With LDA, we obtain for the (100) surface of PbSnO3 (C2/m) (6.3 Å film) an ionization potential of 6.99 eV.
With PBEsol, we obtain for a thin (010)-oriented layer of barium copper oxide (Ba3Cu2O5) (thickness t ≈ 8 Å (ordered-cell indices), Ca substitution at the outermost Ba sites) a largest spin moment on one atom of 0.262 μB.
With r²SCAN+rVV10, we obtain for neutral nitrogen in an interstitial position in hexagonal Zr-Fe-Ga compound Zr6FeGa2 (P-62m, #189) (calculated in a cell of 27 atoms) a density of states within about 0.4 eV of the Fermi level of 0.903 states/eV per atom.
With HSE06, we obtain for a (010)-oriented monoclinic Au-Ni-Sn compound AuNi3Sn3 surface (Cm, #8) (8.0 Å thick) a work function of 4.48 eV.
With PBEsol, we obtain for monoclinic Cs2SiH2F4 (C2/m, #12) a lowest optical phonon at the zone centre (negative if imaginary) of 55.49 cm⁻¹, a mean electronic relative permittivity of 2.422 and a long-wavelength refractive index (mean over directions) of 1.556.
With N12, we obtain for Se substituting for Br in ThPo2Br2 (C2/m) (1 in 12) a density of states within about 0.4 eV of the Fermi level of 0.208 states/eV per atom.
With TASK, we obtain for the (11-20) surface of RbBrF6 (R-3m) (3.9 Å film) an electron affinity of 3.48 eV.
Calculations on an arsenic dopant on a nitrogen site (next to 5 Ti and 1 Zr) in tetragonal zirconium titanium niobium nitride (ZrTi2Nb2N5) (I4mm, #107) (site fraction 1/25) with HSE06 yield a density of states within about 0.4 eV of the Fermi level of 0.233 states/eV per atom.
With HSE06, we obtain for a (010)-oriented monoclinic SbGaS2Te surface (Cc, #9) (18.6 Å thick) an ionization potential of 5.69 eV.
With HSE06, we obtain for a zinc dopant on a cobalt site in cubic Hf-Ir-Co-In compound HfIrCoIn (F-43m, #216) (site fraction 1/8) a density of states within about 0.4 eV of the Fermi level of 0.309 states/eV per atom, a spin polarisation near the Fermi level of 42.78 %, a net spin moment of the cell of 7.298 μB and a largest spin moment on one atom of 1.702 μB.
With r²SCAN, we obtain for a (001)-oriented monoclinic Ag-Al compound Ag6Al surface (C2/m, #12) (12.6 Å thick) a density of states within about 0.2 eV of the Fermi level of 0.263 states/eV per atom.
Calculations on hexagonal niobium molybdenum nitride (NbMoN2) (P63/mmc, #194) with LDA yield a density of states within about 0.2 eV of the Fermi level of 0.293 states/eV per atom.
With PBEsol, we obtain for monoclinic Ga2Si2O7 (C2/m, #12) a transverse speed of sound in a polycrystal of 3.690 km/s and an elastic Debye temperature of 565.8 K.
With HSE06, we obtain for a (110)-oriented tetragonal Fe-Al compound Fe2Al surface (I41/amd, #141) (5.0 Å thick) a calculated band gap of 0.00 eV.
Calculations on the (11-20) face of trigonal magnesium zinc nitride (MgZn2N2) (P-3m1, #164) (9.9 Å thick) with HISS yield a calculated smallest direct gap of 2.120 eV.
With HSE06, we obtain for the (10-10) surface of WCo (P63/mmc) (8.3 Å film) (remark: doubtful: it includes the strain energy of another functional's geometry) a surface energy of 3.36 J/m².